First-principles data

[r2SCAN] hexagonal TiNiGa (space group No. 189): average DOS within approximately ±0.2 eV of the Fermi level = 0.551 states/eV per atom
[TM] hexagonal NiAl3 (space group No. 194), on the lattice of IrAl3: average DOS within approximately ±0.2 eV of the Fermi level = 0.540 states/eV per atom
[PBEsol] hexagonal TaSn (space group No. 194): average DOS within approximately ±0.2 eV of the Fermi level = 1.114 states/eV per atom
[PBEsol] TaRh5 (space group Cmmm), -0.5% biaxial strain in the (010) plane: average DOS within approximately ±0.2 eV of the Fermi level = 0.806 states/eV per atom, E(ε) − E(0) = 1.013 meV atom⁻¹, average of the two in-plane principal stresses (tension taken as positive) = -2.335 GPa
[HSE06] Sc2PdSb3 (space group P-4m2), -0.75% biaxial strain in the (001) plane: average DOS within approximately ±0.2 eV of the Fermi level = 0.415 states/eV per atom
[PBEsol+SOC] cubic AgFeIr2 (space group No. 225): average DOS within approximately ±0.2 eV of the Fermi level = 1.048 states/eV per atom, highest spin moment of any atom = 2.872 Bohr magnetons, magnitude of the largest atomic orbital magnetic moment = 0.117 Bohr magnetons
[r2SCAN] trigonal CoAgSn2 (space group No. 164): average DOS within approximately ±0.2 eV of the Fermi level = 0.611 states/eV per atom, ⟨v_F⟩ = 5.785 10⁵ m/s
[LDA] tetragonal Sc2FeAl4Ga2 (space group No. 139): average DOS within approximately ±0.2 eV of the Fermi level = 0.493 states/eV per atom
[PBEsol] tetragonal ZrTiFe2Ir2Si2 (space group No. 115): average DOS within approximately ±0.2 eV of the Fermi level = 0.464 states/eV per atom
[BEEF-vdW] monoclinic Sr3Al2Cd4 (space group No. 12), on the lattice of Sr3Al2Sn4: average DOS within approximately ±0.2 eV of the Fermi level = 0.524 states/eV per atom
[PBEsol] CdSr2PtO5 (space group Immm): average DOS within approximately ±0.2 eV of the Fermi level = 0.175 states/eV per atom
[r2SCAN] tetragonal NpRh2Ge2 (space group No. 139): average DOS within approximately ±0.2 eV of the Fermi level = 0.570 states/eV per atom, spin polarisation of the electronic states near the Fermi level = 26.12 %, highest spin moment of any atom = 3.898 Bohr magnetons
[HSE06] YCoGa5 (space group P4/mmm), on the lattice of UCoGa5: average DOS within approximately ±0.2 eV of the Fermi level = 0.232 states/eV per atom
[PBEsol] tetragonal Fe6SnGe (space group No. 123): average DOS within approximately ±0.2 eV of the Fermi level = 0.841 states/eV per atom, spin polarisation of the electronic states near the Fermi level = -65.71 %, highest spin moment of any atom = 2.219 Bohr magnetons
[vdW-DF] rhombohedral Sc2Ti2Ir3 (space group No. 166): average DOS within approximately ±0.2 eV of the Fermi level = 0.469 states/eV per atom
[r2SCAN] orthorhombic Sc2SnSe (space group No. 63): average DOS within approximately ±0.2 eV of the Fermi level = 0.518 states/eV per atom
[PBEsol+U] TlRhCrO6 (space group P312) (remark: doubtful): average DOS within approximately ±0.2 eV of the Fermi level = 0.438 states/eV per atom, highest spin moment of any atom = 2.033 Bohr magnetons
[PBEsol] orthorhombic ScPtAuCu (space group No. 47): average DOS within approximately ±0.2 eV of the Fermi level = 0.649 states/eV per atom, ⟨v_F⟩ = 3.833 10⁵ m/s
[MS0] hexagonal LuAuSi (space group No. 187), +1.5% uniaxial strain along [0001]: average DOS within approximately ±0.2 eV of the Fermi level = 0.219 states/eV per atom, E(ε) − E(0) = 0.470 meV atom⁻¹, tension-positive uniaxial stress = 0.937 GPa
[PBEsol] tetragonal Sc5PtAg4 (space group No. 123) (remark: doubtful): average DOS within approximately ±0.2 eV of the Fermi level = 0.860 states/eV per atom
[r2SCAN] cubic CrH3 (space group No. 221): average DOS within approximately ±0.2 eV of the Fermi level = 0.166 states/eV per atom, ⟨v_F⟩ = 4.784 10⁵ m/s, spin polarisation of the electronic states near the Fermi level = -42.37 %, G_VRH = 124.4 GPa, E_Hill = 288.9 GPa, elastic constant C11 = 344.9 GPa
[HSE03] rhombohedral Hf2GaAl3 (space group No. 166) (remark: doubtful): average DOS within approximately ±0.2 eV of the Fermi level = 0.207 states/eV per atom
[optB88-vdW] tetragonal Pt3AgCd2 (space group No. 123): average DOS within approximately ±0.2 eV of the Fermi level = 0.327 states/eV per atom
[r2SCAN] tetragonal Hf4ZrIr5 (space group No. 123), on the lattice of Hf4ZrCo5 (remark: doubtful): average DOS within approximately ±0.2 eV of the Fermi level = 0.761 states/eV per atom
[LDA] monoclinic TiMo2Si3Ge3 (space group No. 5): average DOS within approximately ±0.2 eV of the Fermi level = 0.401 states/eV per atom
[LDA] rhombohedral HfV2NiSi2 (space group No. 166): average DOS within approximately ±0.2 eV of the Fermi level = 1.116 states/eV per atom
[r2SCAN] tetragonal CaCo2Ge2 (space group No. 139): average DOS within approximately ±0.2 eV of the Fermi level = 0.367 states/eV per atom
[LDA] rhombohedral TaS2 (space group No. 166): average DOS within approximately ±0.2 eV of the Fermi level = 0.534 states/eV per atom
[rev-vdW-DF2] InS2 (space group P-3m1): average DOS within approximately ±0.2 eV of the Fermi level = 0.706 states/eV per atom, ⟨v_F⟩ = 5.148 10⁵ m/s
[PBEsol] Zr2Ta3NbN2 (space group P4mm): average DOS within approximately ±0.2 eV of the Fermi level = 0.619 states/eV per atom
[PBEsol] trigonal Ta2ReS4Se2 (space group No. 156): average DOS within approximately ±0.2 eV of the Fermi level = 0.745 states/eV per atom, spin polarisation of the electronic states near the Fermi level = 10.77 %, highest spin moment of any atom = 0.376 Bohr magnetons
[PBEsol] RuSn2 (space group I4/mcm), -1.6% uniaxial strain along [100]: average DOS within approximately ±0.2 eV of the Fermi level = 0.619 states/eV per atom, E(ε) − E(0) = 2.836 meV atom⁻¹, tension-positive uniaxial stress = -2.939 GPa